DFT results

At the ωB97X-D3(BJ) level, gaseous NbPhCl4⁻ (doublet, anion of: tetrachloro(phenyl)niobium) shows a Hirshfeld partial charge on niobium of 0.60 e, a Hirshfeld fragment charge, C6H5 of -0.36 e, a lowest Hirshfeld partial charge on any Cl atom of -0.35 e, a highest q_Hirshfeld among the Cl atoms of -0.27 e, a net Hirshfeld spin population at the Nb site of 0.80 and a Hirshfeld α−β population summed over the C6H5 ligand of 0.06.